monoclinic Ba2Li2S5Zr (space group C2/m) / hybrid DFT (HSE06) / calculated direct band gap 2.221 eV
HfGaZn (space group Imma) / PET-OMat-S (machine-learned potential) / lowest zone-centre optic mode frequency (negative when imaginary) 69.45 cm^-1
tetragonal GeTi2 (space group I4/mcm) / DFT (r2SCAN) (remark: without LO-TO splitting) / highest-frequency Γ mode without LO–TO splitting 343 cm^-1
monoclinic B2Ba2CdO6 (space group C2/m), uniaxially strained by +3% along [010], zero transverse strain / hybrid DFT (HSE06) / calculated Eg 5.0 eV